DFT results

According to r2SCAN+rVV10, the (11-20) surface of SrPt5 (P6/mmm) has a γ$_{surf}$ of 1.96 J/m2.